Fe2AlSi in Fm-3m was studied in r2SCAN meta-GGA (remark: the magnetic order is undecided), where its maximum atomic magnetic moment μ_max equals 0.20 Bohr magnetons, its μ_0M_s equals 0.10 T, its abs(P(E_F)) equals 54 % and its FM stabilisation energy against the most favourable competing order equals 3 meV per magnetic atom.